Computed values

[LAK on r2SCAN geometries] melt-quenched amorphous InGaZnO4 (quench rate 3 K/ps), O atom (bonded to 2 In and 1 Ga; to 1 In and 1 Ga without the defect; 2.91 Å from the defect) at an O vacancy holding two H (charge +2; as one H on metal and a hydroxyl; the missing O was bonded to 2 In, 1 Ga and 1 Zn; nearest metals Ga at 1.9 Å, Zn at 2.1 Å, In at 2.3 Å, In at 2.5 Å and Zn at 3.3 Å) (remark: such values missed their lab check; a learned potential made the glass): ¹⁷O quadrupole coupling constant (C_Q) = 4.59 MHz